First-principles data

RhGeRuO6 [P42nm]; r2SCAN; bare plasma frequency ω_pl 0.82 eV; r.m.s. Fermi speed 1.28 ×10⁵ m/s; product of electrical resistivity ρ and carrier mean free path λ 99.4 ×10⁻¹⁶ Ω m²; lowest plasma frequency ω_p 0.69 eV; maximum plasma energy ħω_p 0.87 eV; best-axis ρλ 91.5 ×10⁻¹⁶ Ω m²
TaInCoSe3 [P21/m, No. 11]; r2SCAN; bare plasma frequency ω_pl 1.09 eV; r.m.s. Fermi speed 2.39 ×10⁵ m/s; product of electrical resistivity ρ and carrier mean free path λ 106 ×10⁻¹⁶ Ω m²; lowest plasma frequency ω_p 0.63 eV; maximum plasma energy ħω_p 1.56 eV; best-axis ρλ 57.0 ×10⁻¹⁶ Ω m²
BaRhPdAs2 [I-4m2]; r2SCAN; bare plasma frequency ω_pl 4.24 eV; r.m.s. Fermi speed 4.51 ×10⁵ m/s; product of electrical resistivity ρ and carrier mean free path λ 12.9 ×10⁻¹⁶ Ω m²; lowest plasma frequency ω_p 2.74 eV; maximum plasma energy ħω_p 4.82 eV; best-axis ρλ 9.99 ×10⁻¹⁶ Ω m²
Co3MnZrSc [R3m, No. 160]; r2SCAN; bare plasma frequency ω_pl 3.30 eV; r.m.s. Fermi speed 3.02 ×10⁵ m/s; product of electrical resistivity ρ and carrier mean free path λ 15.2 ×10⁻¹⁶ Ω m²; lowest plasma frequency ω_p 3.29 eV; maximum plasma energy ħω_p 3.31 eV; best-axis ρλ 15.1 ×10⁻¹⁶ Ω m²
ZnZrGe2 [P4/nmm, No. 129]; r2SCAN; bare plasma frequency ω_pl 2.71 eV; r.m.s. Fermi speed 6.23 ×10⁵ m/s; product of electrical resistivity ρ and carrier mean free path λ 44.9 ×10⁻¹⁶ Ω m²; lowest plasma frequency ω_p 1.54 eV; maximum plasma energy ħω_p 3.13 eV; best-axis ρλ 34.9 ×10⁻¹⁶ Ω m²
InZn5Sr2 [Cmcm, No. 63]; r2SCAN; bare plasma frequency ω_pl 3.50 eV; r.m.s. Fermi speed 4.52 ×10⁵ m/s; product of electrical resistivity ρ and carrier mean free path λ 20.1 ×10⁻¹⁶ Ω m²; lowest plasma frequency ω_p 2.57 eV; maximum plasma energy ħω_p 4.30 eV; best-axis ρλ 13.8 ×10⁻¹⁶ Ω m²
PtPd3Fe2 [Cmcm, No. 63]; r2SCAN; bare plasma frequency ω_pl 5.32 eV; r.m.s. Fermi speed 5.65 ×10⁵ m/s; product of electrical resistivity ρ and carrier mean free path λ 12.0 ×10⁻¹⁶ Ω m²; lowest plasma frequency ω_p 4.59 eV; maximum plasma energy ħω_p 6.37 eV; best-axis ρλ 7.64 ×10⁻¹⁶ Ω m²
NiRh2S4 [Imma]; r2SCAN; bare plasma frequency ω_pl 3.26 eV; r.m.s. Fermi speed 3.83 ×10⁵ m/s; product of electrical resistivity ρ and carrier mean free path λ 19.5 ×10⁻¹⁶ Ω m²; lowest plasma frequency ω_p 2.83 eV; maximum plasma energy ħω_p 3.55 eV; best-axis ρλ 16.8 ×10⁻¹⁶ Ω m²